First-principles data

ordered Mg0.2Hg0.4Zn0.4S (I-4m2) was studied in r²SCAN (remark: without LO-TO splitting), where its maximum zone-center phonon frequency (no LO-TO splitting) equals 382 cm⁻¹. Ca2PtInN (P4/mmm) was studied in HSE, where its lowest ω_opt(Γ) (< 0 if imaginary) equals -70.55 cm⁻¹. Within GGA-PBEsol, TaNi6Cd (P4/mmm) is found to have an average DOS within approximately ±0.2 eV of the Fermi level of 0.872 states/eV per atom. Within GGA-PBEsol, HfTaZnGa (I-4m2) (remark: without LO-TO splitting) is found to have a maximum zone-center phonon frequency (no LO-TO splitting) of 219 cm⁻¹. SnZrCl6 (R-3) (-0.8% uniaxial strain along [0001]) was studied in DD-r²SCANH, where its calculated smallest direct gap equals 4.205 eV. Within GGA-PBEsol, RbZnP (P63/mmc) is found to have a directional harmonic mean hole mass ⟨1/mh*⟩⁻¹ of 0.179 m0, an arithmetic mean of the Voigt and Reuss shear moduli of 27.58 GPa, an E_Hill of 67.21 GPa, an elastic tensor component C11 of 111.6 GPa and an elastic tensor component C12 of 31.41 GPa. Within r²SCAN, MgSiPAs (I212121) is found to have a CBM effective mass of 0.34 m0. Within r²SCAN, Ba2CuAl7 (P-4m2) is found to have an average volume per atom of 23.0 A^3/atom.